DFT results

According to r²SCAN+rVV10, BaIn₂Se₄ [#70] has a G-modulus of 16 GPa and a Young's modulus of elasticity of 42 GPa.
According to GGA-PBEsol, NiRh₂Tb₂ [#64] has a G-modulus of 36 GPa and a Young's modulus of elasticity of 98 GPa.
According to r2SCAN meta-GGA, AlCo₂Y₂ [#71] has a G-modulus of 36 GPa and a Young's modulus of elasticity of 95 GPa.
According to r²SCAN+rVV10, Cr₃O₈Rb [#12] has a G-modulus of 23 GPa and a Young's modulus of elasticity of 57 GPa.
According to r2SCAN meta-GGA, CHfZr [#12] has a G-modulus of 62 GPa and a Young's modulus of elasticity of 162 GPa.
At the r2SCAN meta-GGA level, B₃CdKO₆ [#15] shows a G-modulus of 12 GPa and a Young's modulus of elasticity of 34 GPa.
According to r²SCAN+rVV10, As₃BiGa₄ [#215] has a G-modulus of 39 GPa and a Young's modulus of elasticity of 98 GPa.
According to r2SCAN meta-GGA, Co₂Ni₅ [#15] has a G-modulus of 90 GPa and a Young's modulus of elasticity of 238 GPa.
At the r2SCAN meta-GGA level, thorium monophosphide [#225] shows a G-modulus of 58 GPa and a Young's modulus of elasticity of 150 GPa.
At the r²SCAN+rVV10 level, GeMgO₆Te [#149] shows a G-modulus of 82 GPa and a Young's modulus of elasticity of 207 GPa.
At the r2SCAN meta-GGA level, cadmium cyanamide [#122] shows a G-modulus of 7 GPa and a Young's modulus of elasticity of 20 GPa.
At the r2SCAN meta-GGA level, CdIn2Se2S2 [F-43m] shows a G-modulus of 21 GPa and a Young's modulus of elasticity of 57 GPa.
At the r2SCAN meta-GGA level, AgHg₅Pd₆ [#10] shows a G-modulus of 38 GPa and a Young's modulus of elasticity of 105 GPa.
According to r2SCAN meta-GGA, Li2CuIn2 [R-3m] has a G-modulus of 35 GPa and a Young's modulus of elasticity of 85 GPa.
At the r2SCAN meta-GGA level, BiSSc₂ [#166] shows a G-modulus of 48 GPa and a Young's modulus of elasticity of 120 GPa.
At the r²SCAN+rVV10 level, Sc4Zr3O12 [P-1] shows a G-modulus of 81 GPa and a Young's modulus of elasticity of 213 GPa.